First-principles data

F on O's site in amorphous In-Ga-Zn oxide (In:Ga:Zn = 1:1:4), at an O site originally bonded to Zn at 1.91 Å, Zn at 1.95 Å, Zn at 1.96 Å, In at 2.18 Å, Fermi level at the conduction band minimum, against ½F2 and ½O2; DD-PBE0 (remark: a learned potential made the glass; not checked against measurements; one site in one model; includes a lasting rearrangement of the glass); defect formation energy, q = -1 0.73 eV